Q: What does DFT (LDA) give for trigonal SnPbSi2S6 (P312, trigonal)?
A: The lowest zone-center optical phonon frequency (negative if imaginary) is 33.85 cm-1.

Task: estimate the HSEsol result for tetragonal TaRu3Ge2 (P4/mmm, tetragonal).
Answer: lowest zone-center optical phonon frequency (negative if imaginary) 73.29 cm-1